Computed values

1. m-HfO2, complex formed by a N dopant on an O site and a N dopant on an O site (N(O)–N(O)), 3-fold Hf-coordinated O site (mean distance 2.08 Å) and 3-fold Hf-coordinated O site (mean distance 2.08 Å), total magnetic moment 1 μB for q = +3 and 2 μB for q = +2, metastable configuration for q = +2: DD-r2SCAN (remark: it has rearranged away from the named sites; the host also self-traps holes; such barriers missed their lab check, and real ones can be far lower) hole capture barrier E_b (classical, CCD, initial charge state q = +2) 0.26 eV, Marcus-theory energy barrier to hole capture, initial charge +2 0.23 eV
2. 2H-WSe2 (space group P6_3/mmc), N dopant on a Se site (N(Se)), N↑ − N↓ equivalent to 1 μB at q = 0 and 0 μB at q = -1: r²SCAN (remark: from an extrapolated curve; such barriers missed their lab check, and real ones can be far lower) hole capture barrier E_b (classical, CCD, initial charge state q = -1) 0.80 eV
3. α-Al2O3 (space group R-3c), Y on Al's site next to a vacancy of O, net spin 0 μB at charge 0 and 1 μB at charge -1: HISS (remark: such barriers missed their lab check, and real ones can be far lower) classical electron trapping barrier from configuration-coordinate potential energy curves, defect charge 0 before capture 0.04 eV, Marcus barrier for conduction-band electron capture by the 0 charge state 0.04 eV
4. c-In2O3, Na dopant on an In site (Na(In)), 6-fold O-coordinated In site, mean distance 2.18 Å, total magnetic moment 1 μB for q = -1 and 0 μB for q = -2: r²SCAN (remark: one charge is never the lowest (negative U); such barriers missed their lab check, and real ones can be far lower) classical electron trapping barrier from configuration-coordinate potential energy curves, defect charge -1 before capture 0.33 eV
5. tetragonal SrTiO3 (space group I4/mcm), Ir dopant on a Ti site (Ir(Ti)), N↑ − N↓ equivalent to 1 μB at q = 0 and 0 μB at q = -1: HSE (remark: the carrier changes its orbital on the way; depends on the cell's size; may include a distortion of the host itself; such barriers missed their lab check, and real ones can be far lower) classical electron trapping barrier from configuration-coordinate potential energy curves, defect charge 0 before capture 0.15 eV, Marcus barrier for conduction-band electron capture by the 0 charge state 0.14 eV, Marcus-theory energy barrier to hole capture, initial charge -1 0.36 eV
6. diamond cubic Si (space group Fd-3m), Pt on Si's site next to interstitial F, net spin 1 μB at charge 0 and 0 μB at charge -1, in a metastable form at charge 0: DD-r2SCAN (remark: from an extrapolated curve; such barriers missed their lab check, and real ones can be far lower) classical electron trapping barrier from configuration-coordinate potential energy curves, defect charge 0 before capture 0.42 eV, hole capture barrier E_b (classical, CCD, initial charge state q = -1) 0.44 eV
7. wurtzite GaN (space group P6_3mc), complex formed by a Ca dopant on a Ga site and a Mn dopant on a Ga site (Ca(Ga)–Mn(Ga)), N↑ − N↓ equivalent to 2 μB at q = +1 and 3 μB at q = 0: DD-r2SCAN (remark: from an extrapolated curve; such barriers missed their lab check, and real ones can be far lower) classical electron trapping barrier from configuration-coordinate potential energy curves, defect charge +1 before capture 1.12 eV
8. monoclinic Ga2O3, complex formed by a S dopant on an O site and a Ga monovacancy (S(O)–V(Ga)), with the Ga site 4-coordinated by O (⟨d⟩ = 1.84 Å) and the O site 3-coordinated by Ga (⟨d⟩ = 1.87 Å), net spin moment 1 μ_B at q = +2, 0 μ_B at q = +1, q = +1 metastable: HSE (remark: it has rearranged away from the named sites; one charge is never the lowest (negative U); the same atoms are lower as another defect; such barriers missed their lab check, and real ones can be far lower) classical electron trapping barrier from configuration-coordinate potential energy curves, defect charge +2 before capture 0.01 eV, Marcus barrier for conduction-band electron capture by the +2 charge state 0.01 eV
9. α-quartz SiO2 (space group P3221), interstitial B, net spin 0 μB at charge +1 and 1 μB at charge 0, in a metastable form at charge +1: HSE (remark: one charge is never the lowest (negative U); from an extrapolated curve; such barriers missed their lab check, and real ones can be far lower) classical electron trapping barrier from configuration-coordinate potential energy curves, defect charge +1 before capture 0.45 eV
10. 2H-WS2, W monovacancy (V(W)), N↑ − N↓ equivalent to 0 μB at q = 0 and 1 μB at q = -1: HISS (remark: the carrier changes its orbital on the way; such barriers missed their lab check, and real ones can be far lower) hole capture barrier E_b (classical, CCD, initial charge state q = -1) 0.05 eV, Marcus-theory energy barrier to hole capture, initial charge -1 0.06 eV
11. sinoite (Si2N2O), H interstitial (H(i)), N↑ − N↓ equivalent to 1 μB at q = 0 and 0 μB at q = -1: DD-r2SCAN (remark: one charge is never the lowest (negative U); one vibration describes it poorly; the carrier moves to other atoms on the way, and a lower barrier may exist; such barriers missed their lab check, and real ones can be far lower) hole capture barrier E_b (classical, CCD, initial charge state q = -1) 1.56 eV, Marcus-theory energy barrier to hole capture, initial charge -1 0.32 eV
12. wurtzite ZnO (space group P63mc), Pt on Zn's site, net spin 1 μB at charge +1 and 0 μB at charge 0: HISS (remark: the spin is unsure; such barriers missed their lab check, and real ones can be far lower) classical electron trapping barrier from configuration-coordinate potential energy curves, defect charge +1 before capture 0.00 eV, Marcus barrier for conduction-band electron capture by the +1 charge state 0.00 eV, Marcus-theory energy barrier to hole capture, initial charge 0 0.26 eV
13. zinc-blende GaAs (space group F-43m), complex formed by a S dopant on an As site and a Ga monovacancy (S(As)–V(Ga)), N↑ − N↓ equivalent to 1 μB at q = -1 and 0 μB at q = -2: r²SCAN (remark: such barriers missed their lab check, and real ones can be far lower) classical electron trapping barrier from configuration-coordinate potential energy curves, defect charge -1 before capture 0.35 eV, Marcus barrier for conduction-band electron capture by the -1 charge state 0.60 eV, Marcus-theory energy barrier to hole capture, initial charge -2 0.16 eV
14. 4H-SiC, complex formed by a Ge dopant on a Si site and a Si monovacancy (Ge(Si)–V(Si)), on two quasi-cubic Si lattice sites, total spin moment 2 μB in the -2 charge state and 1 μB in the -3 charge state: r²SCAN (remark: the spin is unsure; the pair isn't bound at some charges; such barriers missed their lab check, and real ones can be far lower) classical electron trapping barrier from configuration-coordinate potential energy curves, defect charge -2 before capture 0.00 eV, Marcus barrier for conduction-band electron capture by the -2 charge state 0.00 eV
15. 2H-AlN, complex formed by a Si dopant on an Al site and an Al monovacancy (Si(Al)–V(Al)), overall spin moment 1 μB when the defect charge is -1, 0 μB when it is -2, metastable arrangement when it is -1: r²SCAN (remark: from an extrapolated curve; such barriers missed their lab check, and real ones can be far lower) hole capture barrier E_b (classical, CCD, initial charge state q = -2) 1.37 eV
16. InGaZnO4 (space group P2/m), complex formed by a Si dopant on a Ga site and the F interstitial (Si(Ga)–F(i)), cation-ordered cell, M = 1 μB at charge +1, M = 0 μB at charge 0, metastable structure in charge state 0: HISS (remark: the same atoms are lower as another defect; one vibration describes it poorly; such barriers missed their lab check, and real ones can be far lower) classical electron trapping barrier from configuration-coordinate potential energy curves, defect charge +1 before capture 0.17 eV, Marcus barrier for conduction-band electron capture by the +1 charge state 0.14 eV, hole capture barrier E_b (classical, CCD, initial charge state q = 0) 0.04 eV, Marcus-theory energy barrier to hole capture, initial charge 0 0.04 eV
17. zinc-blende ZnSe (space group F-43m), native Se interstitial (Se(i)), N↑ − N↓ equivalent to 1 μB at q = +1 and 0 μB at q = 0: r²SCAN (remark: such barriers missed their lab check, and real ones can be far lower) classical electron trapping barrier from configuration-coordinate potential energy curves, defect charge +1 before capture 1.80 eV
18. monoclinic ZrO2 (space group P2_1/c), Be dopant on a Zr site (Be(Zr)), overall spin moment 0 μB when the defect charge is 0, 1 μB when it is -1, metastable arrangement when it is 0: DD-r2SCAN (remark: it has rearranged away from the named sites; the same atoms are lower as another defect; a lower electronic state was found; one charge is never the lowest (negative U); from an extrapolated curve; such barriers missed their lab check, and real ones can be far lower) classical electron trapping barrier from configuration-coordinate potential energy curves, defect charge 0 before capture 0.00 eV, Marcus barrier for conduction-band electron capture by the 0 charge state 0.08 eV
19. sphalerite (ZnS), Pb dopant on a Zn site (Pb(Zn)), N↑ − N↓ equivalent to 0 μB at q = +2 and 1 μB at q = +1: DD-r2SCAN (remark: such barriers missed their lab check, and real ones can be far lower) hole capture barrier E_b (classical, CCD, initial charge state q = +1) 0.05 eV, Marcus-theory energy barrier to hole capture, initial charge +1 0.03 eV
20. diamond (C), complex formed by substitutional Sn and a C vacancy (Sn(C)–V(C)), N↑ − N↓ equivalent to 1 μB at q = +1 and 2 μB at q = 0: HISS (remark: from an extrapolated curve; such barriers missed their lab check, and real ones can be far lower) hole capture barrier E_b (classical, CCD, initial charge state q = 0) 2.11 eV
21. HfZrO4 (space group Pc), Mg on Hf's site next to a vacancy of O, on the O site with 2 Hf + 1 Zr neighbours at a mean 2.11 Å, net spin 0 μB at charge 0 and 1 μB at charge -1: HISS (remark: from an extrapolated curve; such barriers missed their lab check, and real ones can be far lower) classical electron trapping barrier from configuration-coordinate potential energy curves, defect charge 0 before capture 0.01 eV
22. MgO (space group Fm-3m), vanadium dopant on a Mg site, N↑ − N↓ equivalent to 2 μB at q = +1 and 3 μB at q = 0: HISS (remark: such barriers missed their lab check, and real ones can be far lower) classical electron trapping barrier from configuration-coordinate potential energy curves, defect charge +1 before capture 0.94 eV, Marcus barrier for conduction-band electron capture by the +1 charge state 0.93 eV, hole capture barrier E_b (classical, CCD, initial charge state q = 0) 1.58 eV, Marcus-theory energy barrier to hole capture, initial charge 0 1.43 eV
23. hexagonal La2O3 (space group P-3m1), C dopant on an O site (C(O)), overall spin moment 1 μB when the defect charge is +3, 2 μB when it is +2, metastable arrangement when it is +3: HISS (remark: one charge is never the lowest (negative U); from an extrapolated curve; such barriers missed their lab check, and real ones can be far lower) classical electron trapping barrier from configuration-coordinate potential energy curves, defect charge +3 before capture 1.10 eV
24. rutile (TiO2), Os dopant on a Ti site (Os(Ti)), N↑ − N↓ equivalent to 1 μB at q = -1 and 0 μB at q = -2: r²SCAN (remark: the spin is unsure; depends on the cell's size; such barriers missed their lab check, and real ones can be far lower) classical electron trapping barrier from configuration-coordinate potential energy curves, defect charge -1 before capture 0.04 eV, Marcus barrier for conduction-band electron capture by the -1 charge state 0.04 eV
25. zinc-blende GaP (space group F-43m), Rh on Ga's site, net spin 2 μB at charge 0 and 3 μB at charge -1, in a metastable form at charge 0: DD-r2SCAN (remark: from an extrapolated curve; such barriers missed their lab check, and real ones can be far lower) classical electron trapping barrier from configuration-coordinate potential energy curves, defect charge 0 before capture 2.32 eV, hole capture barrier E_b (classical, CCD, initial charge state q = -1) 1.02 eV
26. HfSiO4 (space group I41/amd), Cu on Hf's site, net spin 2 μB at charge -1 and 1 μB at charge -2: r²SCAN (remark: from an extrapolated curve; such barriers missed their lab check, and real ones can be far lower) hole capture barrier E_b (classical, CCD, initial charge state q = -2) 0.07 eV
27. rhombohedral LaAlO3, Ca dopant on a La site (Ca(La)), N↑ − N↓ equivalent to 1 μB at q = 0 and 0 μB at q = -1: HISS (remark: from an extrapolated curve; such barriers missed their lab check, and real ones can be far lower) hole capture barrier E_b (classical, CCD, initial charge state q = -1) 0.05 eV, Marcus-theory energy barrier to hole capture, initial charge -1 0.07 eV
28. zinc-blende GaSb (space group F-43m), Cu on Ga's site, net spin 1 μB at charge -1 and 0 μB at charge -2: HISS (remark: depends on the cell's size; from an extrapolated curve; such barriers missed their lab check, and real ones can be far lower) classical electron trapping barrier from configuration-coordinate potential energy curves, defect charge -1 before capture 1.50 eV, hole capture barrier E_b (classical, CCD, initial charge state q = -2) 0.37 eV
29. beta-Si3N4 (space group P63/m), Ti on Si's site next to a vacancy of N, on the N site with 3 Si neighbours at a mean 1.73 Å, net spin 0 μB at charge +3 and 1 μB at charge +2, in a metastable form at charge +2: HSE (remark: it has rearranged away from the named sites; one charge is never the lowest (negative U); such barriers missed their lab check, and real ones can be far lower) hole capture barrier E_b (classical, CCD, initial charge state q = +2) 0.14 eV, Marcus-theory energy barrier to hole capture, initial charge +2 0.14 eV